Calculated properties

Within r2SCAN, Ca2Pt6BP in Pmmn is found to have an interband imaginary permittivity ε″ at 0.5 eV of 75, an interband imaginary permittivity ε″ at 0.75 eV of 51, an interband imaginary permittivity ε″ at 1 eV of 37, an interband imaginary permittivity ε″ at 1.25 eV of 29, an interband imaginary permittivity ε″ at 1.5 eV of 21 and an interband imaginary permittivity ε″ at 2 eV of 15.

Sc4Co2CuGa in R-3m was studied in r2SCAN, where its interband imaginary permittivity ε″ at 3 eV equals 11 and its interband imaginary permittivity ε″ at 5 eV equals 9.1.

Within r2SCAN, TiW2Cr in F-43m is found to have an interband imaginary permittivity ε″ at 0.5 eV of 65, an interband imaginary permittivity ε″ at 0.75 eV of 45, an interband imaginary permittivity ε″ at 1 eV of 42, an interband imaginary permittivity ε″ at 1.25 eV of 32, an interband imaginary permittivity ε″ at 1.5 eV of 27 and an interband imaginary permittivity ε″ at 2 eV of 26.

Within r2SCAN, TiCu4Zn in Pmmm is found to have an interband imaginary permittivity ε″ at 0.5 eV of 73, an interband imaginary permittivity ε″ at 0.75 eV of 49, an interband imaginary permittivity ε″ at 1 eV of 40, an interband imaginary permittivity ε″ at 1.25 eV of 39, an interband imaginary permittivity ε″ at 1.5 eV of 29 and an interband imaginary permittivity ε″ at 2 eV of 17.

YV2Ge2 in I4/mmm was studied in r2SCAN, where its interband imaginary permittivity ε″ at 3 eV equals 12 and its interband imaginary permittivity ε″ at 5 eV equals 10.

Within r2SCAN+rVV10, CaBi in P4/mmm is found to have an interband imaginary permittivity ε″ at 3 eV of 6.9 and an interband imaginary permittivity ε″ at 5 eV of 7.1.

SrMnAl3 in Pm-3m was studied in r2SCAN, where its interband imaginary permittivity ε″ at 0.5 eV equals 14, its interband imaginary permittivity ε″ at 0.75 eV equals 9.6, its interband imaginary permittivity ε″ at 1 eV equals 18, its interband imaginary permittivity ε″ at 1.25 eV equals 13, its interband imaginary permittivity ε″ at 1.5 eV equals 14 and its interband imaginary permittivity ε″ at 2 eV equals 14.

Ca3Au2Al9 in Immm was studied in r2SCAN, where its interband imaginary permittivity ε″ at 0.5 eV equals 50, its interband imaginary permittivity ε″ at 0.75 eV equals 37, its interband imaginary permittivity ε″ at 1 eV equals 36, its interband imaginary permittivity ε″ at 1.25 eV equals 30, its interband imaginary permittivity ε″ at 1.5 eV equals 26 and its interband imaginary permittivity ε″ at 2 eV equals 28.

Within r2SCAN, Zr3CoCu2 in Cmmm is found to have an interband imaginary permittivity ε″ at 3 eV of 12 and an interband imaginary permittivity ε″ at 5 eV of 9.8.

NiIr2Ga3 in P4/mmm was studied in r2SCAN, where its interband imaginary permittivity ε″ at 3 eV equals 12 and its interband imaginary permittivity ε″ at 5 eV equals 8.2.

Within r2SCAN, trigonal BaSi2 in P-3m1 is found to have an interband imaginary permittivity ε″ at 0.5 eV of 10, an interband imaginary permittivity ε″ at 0.75 eV of 10, an interband imaginary permittivity ε″ at 1 eV of 10, an interband imaginary permittivity ε″ at 1.25 eV of 8.4, an interband imaginary permittivity ε″ at 1.5 eV of 8.9 and an interband imaginary permittivity ε″ at 2 eV of 12.

Pd4CuIn3 in P4/mmm was studied in r2SCAN, where its interband imaginary permittivity ε″ at 3 eV equals 7.1 and its interband imaginary permittivity ε″ at 5 eV equals 7.1.

Within r2SCAN, PtZnIn4 in P4/mmm is found to have an interband imaginary permittivity ε″ at 3 eV of 8.6 and an interband imaginary permittivity ε″ at 5 eV of 4.7.

Within r2SCAN, CaOs4Si2 in Cmmm is found to have an interband imaginary permittivity ε″ at 3 eV of 29 and an interband imaginary permittivity ε″ at 5 eV of 12.

Within r2SCAN, Y3AuGa3 in C2/m is found to have an interband imaginary permittivity ε″ at 0.5 eV of 43, an interband imaginary permittivity ε″ at 0.75 eV of 46, an interband imaginary permittivity ε″ at 1 eV of 37, an interband imaginary permittivity ε″ at 1.25 eV of 29, an interband imaginary permittivity ε″ at 1.5 eV of 21 and an interband imaginary permittivity ε″ at 2 eV of 14.

Ti3InB in Pm-3m was studied in r2SCAN, where its interband imaginary permittivity ε″ at 3 eV equals 17 and its interband imaginary permittivity ε″ at 5 eV equals 15.